{"formula": "amorphous HfSiO4", "case": "reaction Hf-O + H2 → Hf-H + H-O of one molecule with one Hf-O bond, at one 1.94 Å bond picked for a low transition state and for a low product, with the attacked Hf bonded to 7 O, and the leaving O to 2 Hf at an angle of 122° to the bond", "xc": "r2SCAN+rVV10", "remark": "not checked against measurements; a learned potential made the glass; other bonds change too; the search is unsure in glasses with a metal", "energy of the molecule beside the bond before it reacts (relative to the free gas and the empty glass) [eV]": 0.36}
{"formula": "Si0.5Ge0.5(100)-(2×1), with one Cl on each dimer atom, after adsorbing 1.6 O per nm²", "case": "reaction O(g) → O(surface), 1.23 nm² cell", "xc": "RPBE//r2SCAN+rVV10", "remark": "r2SCAN+rVV10 missed its lab check on metals; a rebuilt layer, which a real surface needn't reach; one random arrangement of the alloy", "mean reaction energy (from zero up to this coverage) [eV]": -5.89}
{"formula": "the reactant complex of the gas-phase abstraction MoOF4 + H → MoOF3 + HF", "case": "doublet", "xc": "r2SCAN-D4//ωB97X-D3(BJ)", "remark": "not checked against measurements", "enthalpy at 298 K relative to the separated reactants [kJ/mol]": 0.6}
{"formula": "amorphous indium zinc oxide with an atomic In:Zn ratio of 1:3", "case": "Zn atom (neighbours O at 1.97, 1.98 and 2.01 Å; H at 1.67 Å; nearest metal Zn at 2.69 Å; 1.67 Å from the defect) at interstitial H (charge -1; as H on metal; nearest metals Zn at 1.7 Å, Zn at 1.7 Å, Zn at 2.6 Å, Zn at 2.6 Å and Zn at 2.7 Å)", "xc": "HSE06 on r2SCAN geometries", "remark": "such values missed their lab check; a learned potential made the glass; usually not the lowest form at this charge", "quadrupole coupling C_Q of ⁶⁷Zn [MHz]": 11.6, "field-gradient asymmetry η": 0.36}
{"formula": "the reaction Ir(CH2CHCH2)(CO)3* → Ir(CO)3* + CH2CHCH2* on Si-terminated IrSi(011) (axes b < a < c)", "xc": "optB88-vdW//rev-vdW-DF2", "remark": "this method puts whole depositions too far uphill", "reaction energy (each species adsorbed separately) [eV]": -0.89}
{"formula": "amorphous InGaZnO_x (In/Ga/Zn molar ratio 5/1/6)", "case": "O atom (bonded to 1 In, 1 Ga and 2 Zn; 2.98 Å from the defect) at interstitial H (charge -1; as H on metal; nearest metals Zn at 1.7 Å, In at 2.0 Å, In at 2.6 Å, Zn at 3.0 Å and Ga at 3.1 Å)", "xc": "LAK on r2SCAN geometries", "remark": "such values missed their lab check; a learned potential made the glass; usually not the lowest form at this charge", "quadrupole coupling C_Q of ¹⁷O [MHz]": 3.55}
{"formula": "added Mo atom in a-SiBCN (8% H)", "case": "charge state +4, EF at midgap, averaged over the lowest-energy site of each cell", "xc": "HSE06 on r2SCAN geometries", "remark": "not checked against measurements; the glass is a bond-switching model; the guest binds to a flaw of the glass in some cells; the glass settled further in some cells", "solution energy (against a free Mo atom) [eV]": -0.14}
{"formula": "the reaction Ru(CH2CHCHCH2)(CO)* → Ru(CH2CHCHCH2)* + CO* on Ru(0001)", "xc": "r2SCAN+rVV10//rev-vdW-DF2", "remark": "this method puts whole depositions too far uphill", "reaction energy (each species adsorbed separately) [eV]": 0.10}
{"formula": "reduced-density amorphous InGaZnO4 (ρ = 5.53 g cm⁻³)", "case": "In atom (bonded to 6 O; 2.83 Å from the defect) at interstitial H (charge +1; as a hydroxyl; nearest metals Ga at 2.5 Å, In at 2.7 Å, In at 2.7 Å, In at 2.8 Å and Zn at 3.1 Å)", "xc": "r2SCAN meta-GGA", "remark": "not checked against measurements; a learned potential made the glass; without the cell's charged background, about 0.2 eV higher per unit of positive charge; with the core hole its sign may differ", "initial-state In 1s binding-energy shift (relative to its element's mean in the defect-free film) [eV]": -0.11, "initial-state In 1s binding-energy shift (relative to the same atom without the defect) [eV]": 0.07}
{"formula": "Pd2B", "sg": "Pnnm", "case": "J ⟂ [001] within the (110) surface plane, single crystal, Fuchs-Sondheimer-type diffuse surfaces with p = 0", "xc": "r2SCAN + a Boltzmann size-effect model", "remark": "not checked against measurements; its bulk resistivity comes from a calculation that missed its lab check", "square-wire resistivity at 295 K (5 nm wide) [μΩ cm]": 22.6, "square-wire resistivity at 295 K (10 nm wide) [μΩ cm]": 15.7, "square-wire resistivity at 295 K (20 nm wide) [μΩ cm]": 12.1}
{"formula": "otherwise hydrogen-terminated Si(001) 2x1 surface with rebonded SB-type steps", "case": "reaction Si3H8(g) → Si2H5* + SiH3* (dissociative adsorption) at the two atoms of the upper terrace's last dimer (bare Si and bare Si), surface cell area 4.73 nm²", "xc": "transition-state theory on rev-vdW-DF2//r2SCAN+rVV10", "remark": "r2SCAN+rVV10 missed its lab check on barriers", "log10 of the rate of crossing the barrier in s⁻¹ (from the gas at 1 Torr, per free site, 400 °C)": 0.0, "log10 of the rate of crossing the barrier in s⁻¹ (from the gas at 1 Torr, per free site, 600 °C)": 0.2, "log10 of the rate of crossing the barrier in s⁻¹ (from the gas at 1 Torr, per free site, 800 °C)": 0.4, "log10 of the rate of crossing the barrier in s⁻¹ (from the gas at 1 Torr, per free site, 1000 °C)": 0.5, "log10 of the rate constant of crossing the barrier in s⁻¹ (from the adsorbed state, 400 °C)": 8.3, "log10 of the rate constant of crossing the barrier in s⁻¹ (from the adsorbed state, 600 °C)": 9.1}
{"formula": "reaction RuOCl2(g) → RuCl2(g) + O(g)", "xc": "ωB97M-V//ωB97X-D3(BJ)", "remark": "not checked against measurements; a ground state's spin is unsure", "bond dissociation energy at 0 K [eV]": 4.04}
{"formula": "the aqueous cleavage of the Si-N bond of Si(NHSiH3)F2-NHSiH3 (a cluster model of silicon nitride) by water (helped by H3PO4)", "case": "3 further explicit waters, etchant at 1 mol/L, associative path", "xc": "ωB97M-V/SMD//B3LYP-D4", "remark": "this method missed its lab check; ωB97M-V's Si-N barriers are far below those from measured etch rates", "gas-phase electronic part of the Gibbs energy barrier at 25 °C [kJ/mol]": 107.1, "continuum solvation part of the Gibbs energy barrier at 25 °C [kJ/mol]": -41.1, "zero-point part of the Gibbs energy barrier at 25 °C [kJ/mol]": 0.1, "thermal enthalpy part of the Gibbs energy barrier at 25 °C [kJ/mol]": -0.1, "entropic (-TΔS) part of the Gibbs energy barrier at 25 °C [kJ/mol]": -1.9}
{"formula": "gaseous IrO2I", "case": "name: iododioxoiridium", "xc": "r2SCAN-D4//ωB97X-D3(BJ)", "remark": "not checked against measurements; probably a little low, as the bonds to iodine come out too short", "vertical electron affinity [eV]": 1.95, "anion vertical detachment energy [eV]": 2.65}
{"formula": "amorphous InGaZnO_x (In/Ga/Zn molar ratio 4/2/3)", "case": "Zn atom (bonded to 4 O; 3.52 Å from the defect) at an O vacancy (charge +2; the missing O was bonded to 1 In, 1 Ga and 2 Zn; nearest metals Zn at 2.1 Å, In at 2.5 Å, Ga at 2.6 Å, Zn at 2.7 Å and Zn at 3.5 Å)", "xc": "HSE06 on r2SCAN geometries", "remark": "such values missed their lab check; a learned potential made the glass; includes a lasting rearrangement of the glass", "quadrupole coupling C_Q of ⁶⁷Zn [MHz]": 14.2}
{"formula": "InP (space group F-43m) doped with 6.1×10²⁰ cm⁻³ Si occupying 3.12% of the P sublattice", "case": "neutral dopants in a periodic supercell, lattice constants fixed at the undoped r2SCAN+rVV10 values, without SOC", "xc": "HSE06 on r2SCAN geometries", "remark": "not checked against measurements", "number of free holes per dopant": 1, "theoretical band gap of the undoped host [eV]": 1.393}
{"formula": "AlFI2 adsorbed on Al/Ir-terminated IrAl(110)", "xc": "rev-vdW-DF2", "remark": "some starts fell apart, so it may be short-lived", "shortest bond from adsorbate Al to surface Ir [Å]": 2.40, "shortest bond from adsorbate Al to surface Al [Å]": 3.12, "shortest bond from adsorbate I to surface Ir [Å]": 2.77, "shortest bond from adsorbate I to surface Al [Å]": 3.22, "Al-F bond length within the adsorbate [Å]": 1.67, "longest Al-I bond length within the adsorbate [Å]": 2.93}
{"formula": "pristine (110) facet of Mo", "case": "ordered monolayer of the phosphonic acid C11H25O4P (R-PO(OH)2 → RPO3H* + ½ H2, R = 11-hydroxyundecyl), grafting density 4.09 molecules/nm², 2 per simulation cell", "xc": "rev-vdW-DF2", "remark": "this kind of calculation missed its lab check", "monolayer thickness (from the uncoated surface's top atom to the molecules', not counting H) [Å]": 13.6}
{"formula": "Dy2O3", "sg": "Ia-3", "case": "interstitial Si", "xc": "r2SCAN meta-GGA", "Bader charge of the Si atom (defect charge +4) [e]": 3.29, "Bader charge of the Si atom (defect charge +2) [e]": 1.83, "Bader charge of the Si atom (defect charge 0) [e]": 0.57}
{"formula": "reaction TaFCl2(g) → TaFCl(g) + Cl(g)", "xc": "r2SCAN-D4//ωB97X-D3(BJ)", "remark": "not checked against measurements; a ground state's spin is unsure", "bond dissociation energy at 0 K [eV]": 4.95}
{"formula": "amorphous Ga-Zn oxide (Ga:Zn = 1:2)", "case": "O atom (bonded to 3 Zn; 2.73 Å from the defect) at an O vacancy holding two H (charge +2; as one H on metal and a hydroxyl; the missing O was bonded to 1 Ga and 3 Zn; nearest metals Ga at 1.9 Å, Zn at 1.9 Å, Zn at 2.1 Å, Zn at 2.8 Å and Zn at 3.3 Å)", "xc": "HSE06 on r2SCAN geometries", "remark": "such values missed their lab check; a learned potential made the glass", "quadrupole coupling C_Q of ¹⁷O [MHz]": 5.04}
{"formula": "monoclinic hafnia", "sg": "P2_1/c", "case": "substitutional Co on the Hf site, charge -2, spin 3/2, about C1 symmetry, nucleus: O with 2 Hf at 1.98 to 2.00 Å and 1 Co at 2.16 Å, 2.16 Å from the atom with the most spin", "xc": "HSE06 hybrid DFT", "principal ¹⁷O hyperfine value (smallest in size) [MHz]": -7.07, "principal ¹⁷O hyperfine value (middle in size) [MHz]": -7.85, "principal ¹⁷O hyperfine value (largest in size) [MHz]": -15.4, "core-polarization part of the isotropic ¹⁷O hyperfine coupling [MHz]": 1.69}
{"formula": "wurtzite GaN with Be on 25% of the cation sites and Si on 25% of the cation sites", "case": "stress-free, one quasi-random Ga24Be12Si12N48 cell", "xc": "r2SCAN+rVV10", "effective coordination number of Ga": 3.9, "mean bond length of Ga [Å]": 1.922, "effective coordination number of Be": 3.7, "mean bond length of Be [Å]": 1.781, "effective coordination number of Si": 3.9, "mean bond length of Si [Å]": 1.759}
{"formula": "gaseous FeCpCl", "case": "name: chloro(cyclopentadienyl)iron", "xc": "ωB97M-V//ωB97X-D3(BJ)", "remark": "not checked against measurements; a ground state's spin is unsure; spin-contaminated", "adiabatic ionization energy [eV]": 8.43}